Simulation summary

Task: estimate the PBEsol (partly with r²SCAN force constants) + T-matrix and Boltzmann transport result for Nb on Si's site in 4H-SiC (P63mc) (4H polytype, quasi-cubic (k) Si site, charge +1, no free-carrier scattering, averaged over directions) (remark: the same calculation in r2SCAN missed its lab check on dopants that give free carriers; the defect's scattering is probably a little low; from a small supercell, whose images affect the defect strongly).
Answer: lattice thermal conductivity at 300 K for a defect concentration of 1 × 10¹⁷ cm⁻³ 421 W/(m K), κL at 300 K with 1 × 10¹⁸ defects/cm³ 392 W/(m K), lattice heat conductivity for 1 × 10¹⁹ defects per cubic centimeter at 300 K 298 W/(m K) and 300 K lattice thermal conductivity at a defect density of 1E20 cm-3 159 W/(m K)